Calculated properties

Crystal & Space group & Case & Method & Remark & Result \\
\hline
HfBi2 & Pnnm & r2SCAN structure, axes c < a < b & r²SCAN with spin–orbit coupling + Boltzmann transport with a constant mean free path & the same calculation in r2SCAN missed its lab check; without dispersion, so weakly bound layers or chains may lie too far apart; the mean Hall coefficient's sign depends on the scattering that is assumed; so anisotropic that a polycrystal's value can lie far from the mean & apparent carrier conc. n_Hall at 295 K (from magnitude of avg. R_H) 1.73 ×10²² cm⁻³; μ_H(295 K) per nm of mean free path 0.417 cm²/(V s) \\
gas-phase reaction ZnCl(OtBu) → Zn(OtBu) + Cl & - & - & r²SCAN-D4//PBE0-D3(BJ) & - & reaction enthalpy for bond cleavage at 298 K 434.0 kJ mol⁻¹ \\
fluorinated α-Al2O3(0001), with 15.3 F per nm² & - & top Al atom (originally bonded to 3 O and 3 F) carrying 2 OCH3 (the surface has 2 F fewer), 1.37 nm² cell & r²SCAN+rVV10 & a state may be metastable & atomic charge of Al from Bader analysis 2.60 e; Σq_Bader over the ligands -1.69 e; outward displacement of the Al atom 0.04 Å; shortest Al-surface bond distance, d_min 1.78 Å; number of bonds anchoring the aluminum atom to the surface that remain 4 \\
amorphous GaZnO_x (Ga/Zn = 1/1) & - & O atom (bonded to 2 Ga and 1 Zn; 3.89 Å from the defect) at interstitial H (charge -1; as H on metal; nearest metals Ga at 1.6 Å, Zn at 2.4 Å, Ga at 3.0 Å, Ga at 3.2 Å and Zn at 3.3 Å) & r²SCAN & such values missed their lab check; a learned potential made the glass; usually not the lowest form at this charge & electric quadrupole coupling constant C_Q of the O-17 nucleus 4.07 MHz; quadrupolar asymmetry parameter η_Q 0.54 \\
c-Si (Fd-3m) at a substitutional Ga doping level of 3.9×10²⁰ cm⁻³ (atomic fraction 0.781%) & - & neutral dopants on a regular lattice, r2SCAN cell of the dopant-free crystal, SOC off & LAK on r²SCAN geometries & not checked against measurements & free-hole-to-acceptor ratio p/N_A 1 \\
the reaction MoCp2Cl2* → MoCpCl2* + (Cp)* on Mo(110) & - & - & RPBE//rev-vdW-DF2 & the path may rise further; it probably has a faster way to split; only an estimate, as no saddle converged; further bonds break past the saddle & energy barrier for the surface reaction from the adsorbed initial state 0.10 eV; E_TS − E(gas-phase reactant) -0.83 eV \\
AlCl3 at the mono-H-terminated Ge(110) surface, one H per topmost Ge & - & adsorbed as the whole molecule, 0.74 per square nanometre & HSE06-D3//r²SCAN+rVV10 & not checked against measurements & adsorption energy referenced to half a gas-phase Al2Cl6 molecule -0.20 eV \\
4H-polytype SiC, (0001) surface with bilayer steps, remaining dangling bonds terminated by H & - & reaction C2H4(g) → C2H4* (addition to dangling bonds; one C atom bonds to each site) at two neighbouring atoms of a step's edge (bare C and bare C), surface cell area 2.62 nm² & r²SCAN+rVV10 & - & product r(C–C), min of 2 new bonds 1.58 Å; final-state C–C bond length for the longer of the two newly formed bonds 1.58 Å \\